## LaCu2 (P6/mmm), r2SCAN structure
HSE06 + Boltzmann transport with a constant mean free path results
remark: not checked against measurements
three-axis average of the transverse orbital MR at a field-mean free path product of 100 T nm: 1.0 %
three-axis average of the transverse orbital MR at a field-mean free path product of 1000 T nm: 35 %
orbital Δρ/ρ (B ∥ I, three-axis average, Bℓ = 100 T nm): 0.43 %
orbital Δρ/ρ (B ∥ I, three-axis average, Bℓ = 1000 T nm): 11 %

## Os<sub>3</sub>Sn<sub>7</sub> intermetallic (Im-3m), structure optimized with r2SCAN
HSE06 + Boltzmann transport with a constant mean free path results
remark: not checked against measurements
three-axis average of the transverse orbital MR at a field-mean free path product of 100 T nm: 4.6 %
three-axis average of the transverse orbital MR at a field-mean free path product of 1000 T nm: 120 %
orbital Δρ/ρ (B ∥ I, three-axis average, Bℓ = 100 T nm): 2.9 %
orbital Δρ/ρ (B ∥ I, three-axis average, Bℓ = 1000 T nm): 46 %

## Lu<sub>5</sub>In<sub>3</sub> intermetallic (P6<sub>3</sub>/mcm), structure optimized with r2SCAN
HSE06 + Boltzmann transport with a constant mean free path results
remark: not checked against measurements; a lower, magnetic state may exist
three-axis average of the transverse orbital MR at a field-mean free path product of 100 T nm: 3.9 %
three-axis average of the transverse orbital MR at a field-mean free path product of 1000 T nm: 99 %
orbital Δρ/ρ (B ∥ I, three-axis average, Bℓ = 100 T nm): 1.8 %
orbital Δρ/ρ (B ∥ I, three-axis average, Bℓ = 1000 T nm): 28 %

## Hf<sub>2</sub>S (hafnium sulfide) (P6<sub>3</sub>/mmc), structure optimized with r2SCAN
r2SCAN + Boltzmann transport with a constant mean free path results
remark: not checked against measurements
three-axis average of the transverse orbital MR at a field-mean free path product of 100 T nm: 0.46 %
three-axis average of the transverse orbital MR at a field-mean free path product of 1000 T nm: 22 %
orbital Δρ/ρ (B ∥ I, three-axis average, Bℓ = 100 T nm): 0.094 %
orbital Δρ/ρ (B ∥ I, three-axis average, Bℓ = 1000 T nm): 3.9 %